Computed values

r²SCAN+rVV10 gives wurtzite-type Zn0.67Mg0.33O containing Ga at 4.17% of cation sites and charge-balancing cation vacancies at 2.08% of cation sites (σ = 0, single SQS configuration, Zn29Mg16Ga2O48) a mean Z* of O normal to the c axis of -1.96 e and a Z*33(O), mean, with axis 3 along c of -2.01 e.